Computed values

Calculations on Cs3Na2Al3TiF18 (space group R3m) with r2SCAN meta-GGA yield a formation energy of -3.59 eV/atom.
With r2SCAN+U, we obtain for Cu2WTcO6 (space group R-3) a formation energy of -1.49 eV/atom.
Calculations on Sr2Ta4H13 (space group F-43m) with r2SCAN meta-GGA yield a formation energy of -0.36 eV/atom.
Calculations on BaPF (space group P2221) with r2SCAN meta-GGA yield a formation energy of -2.56 eV/atom.
Calculations on RaHfO3 (space group Pm-3m) with r2SCAN meta-GGA yield a formation energy of -3.57 eV/atom.
Calculations on Gd3Ga5O12 (space group P-3m1) with r2SCAN meta-GGA yield a formation energy of -2.60 eV/atom.
Calculations on Y3VAl12C12 (space group P-3m1) with r2SCAN meta-GGA yield a formation energy of -0.36 eV/atom.
Calculations on HfGe3 (space group Pmma) with r2SCAN meta-GGA yield a formation energy of -0.33 eV/atom.
With r2SCAN meta-GGA, we obtain for TcMn2C (space group P63/mmc) a formation energy of 0.06 eV/atom.
With r2SCAN+rVV10, we obtain for ScCoNi3As4 (space group R3m) a formation energy of -0.50 eV/atom.
Calculations on NiSi3 (space group R-3m) with r2SCAN meta-GGA yield a formation energy of -0.20 eV/atom.
With r2SCAN+rVV10, we obtain for Sb2B3N3TeI (space group P321) a formation energy of -0.89 eV/atom.